Calculated properties

formula	symmetry	case	method	result
Zr4ZnGaC2 (zirconium zinc gallium carbide)	P-6m2, No. 187	(11-20) surface plane, 8.2 Å film	PBEsol	surface formation energy 1.92 J/m²
marcasite-type RuN2	-	-	OFR2	N(E) within ~0.4 eV of EF 0.467 states/eV per atom